DFT results

r²SCAN+rVV10//rev-vdW-DF2 run on reaction Ti(Cp)* + H* → Ti* + CpH* on Si-terminated TiSi(210) (axes b < c < a) (remark: this method puts whole depositions too far uphill) finished: reaction energy with each species adsorbed separately = 2.37 eV
optB88-vdW//rev-vdW-DF2 run on reaction CH3C(N)NC(CH2)CH2O* + O* → CH3C(N)NC(CH2)CHO* + OH* on the Cu(111) surface (remark: not checked against measurements) finished: reaction energy with each species adsorbed separately = -0.10 eV
RPBE//rev-vdW-DF2 run on CH3C(CH)OH* → CH3C(C)OH* + H* on Ru(0001) (remark: not checked against measurements) finished: reaction energy with each species adsorbed separately = -0.64 eV
r²SCAN+rVV10//rev-vdW-DF2 run on the reaction Al(C2H5)2(Cp)* → Al(C2H5)(Cp)* + C2H5* on Al/Sc-terminated Al3Sc(111) (remark: this method puts whole depositions too far uphill) finished: reaction energy with each species adsorbed separately = -0.06 eV
r²SCAN+rVV10 run on bare (100) surface of MgO, etch step *Mg + *OH + HCl(g) → *Mg-Cl + H2O(g) (HCl turning OH into H2O; once the site has reacted with 1 HCl), simulation cell of 1.41 nm² (remark: not checked against measurements; other bonds change too) finished: reaction energy E_rxn (separated reactants to separated products, best of the sites sampled) = 0.51 eV
optB88-vdW//r²SCAN+rVV10 run on amorphous Ta2O5 with 4.7×10¹⁴ OH/cm², reaction O-H* + MoCl5 → O-MoCl4* + HCl at a full inhibitor layer of ethanol (bound by EtOH + OH* → C2H5O* + H2O; 4.7 per nm²), less one molecule per cell,, A = 1.27 nm² per cell (remark: not checked against measurements; a surface atom is drawn up, over an unknown barrier; one patch of a glass that a learned potential made; the slab has a lower form) finished: reaction energy from the separated reactants to the adsorbed products = -1.45 eV, overall reaction energy, separated reactants to separated products = -1.18 eV
r²SCAN+rVV10//rev-vdW-DF2 run on H2* + I* → HI* + H* on Mo(321) (remark: not checked against measurements) finished: reaction energy with each species adsorbed separately = 1.52 eV
r²SCAN+rVV10//rev-vdW-DF2 run on the reaction Ti(CH3CH(CH3)O)* → Ti(CH3C(CH3)O)* + H* on Si-terminated C49-TiSi2(021) (axes a < c < b) (remark: this method puts whole depositions too far uphill) finished: reaction energy with each species adsorbed separately = 0.22 eV